compound & space group & system & functional & result \\
\hline
delta′-Ti2N & I41/amd & +1.5% biaxial strain in the (001) plane & PBE & density of states within about 0.2 eV of the Fermi level 0.482 states/eV per atom; energy relative to the unstrained cell 7.477 meV/atom; mean in-plane stress, positive in tension 6.104 GPa \\
vanadium selenide (V2Se5) & I4/mmm, no. 139 & - & PBEsol & density of states within about 0.2 eV of the Fermi level 0.761 states/eV per atom \\
HfSi & Cmmm & - & PBEsol & density of states within about 0.2 eV of the Fermi level 0.416 states/eV per atom \\
TaSbCl & P3m1, no. 156 & at 4 GPa & vdW-DF-cx & density of states within about 0.2 eV of the Fermi level 0.427 states/eV per atom; mean Fermi velocity 5.468 10⁵ m/s \\
Y3ScCu4 & Im-3m & -3% biaxial strain in the (001) plane & LDA & density of states within about 0.2 eV of the Fermi level 0.620 states/eV per atom; mean in-plane stress, positive in tension -4.077 GPa \\
RuO2 & P42/mnm & +1.2% biaxial strain in the (001) plane & r²SCAN & density of states within about 0.2 eV of the Fermi level 0.525 states/eV per atom \\
tantalum niobium molybdenum phosphide (TaNbMoP3) & R3, no. 146 & +1.6% biaxial strain in the (10-10) plane & PBE & density of states within about 0.2 eV of the Fermi level 0.445 states/eV per atom \\
tin phosphide (Sn2P) & I41/amd, no. 141 & - & RPBE & density of states within about 0.2 eV of the Fermi level 0.371 states/eV per atom \\